{"formula": "LaHS2", "sg": "#11", "case": "-3% uniaxial strain along [100]", "xc": "PET-MAD-S 1.6 (machine-learned potential)", "atomic volume [Å^3/atom]": 22.1}
{"formula": "AlBiO3", "sg": "#12", "case": "+2% biaxial strain in the (001) plane", "xc": "MS1", "atomic volume [Å^3/atom]": 12.6}
{"formula": "Al3P2Sb", "sg": "#156", "case": "-1.6% uniaxial strain along [11-20]", "xc": "DFT-PBEsol", "atomic volume [Å^3/atom]": 23.0}
{"formula": "V2Rh3", "sg": "Immm", "case": "at 16 GPa", "xc": "DFT-r2SCAN", "atomic volume [Å^3/atom]": 12.8}
{"formula": "Cd2SnSSe2", "sg": "#156", "xc": "DFT-HSE06", "atomic volume [Å^3/atom]": 30.4}
{"formula": "Mg2Cd3S4Se", "sg": "R3m", "case": "-1.5% biaxial strain in the (10-10) plane", "xc": "DFT-PBEsol", "atomic volume [Å^3/atom]": 24.2}
{"formula": "Sr2CaAl", "sg": "#99", "xc": "PBEsol+D3(BJ)", "atomic volume [Å^3/atom]": 35.7}
{"formula": "CaMgZnAl", "sg": "F-43m", "case": "at 4.5 GPa", "xc": "DFT-HSE06", "atomic volume [Å^3/atom]": 19.7}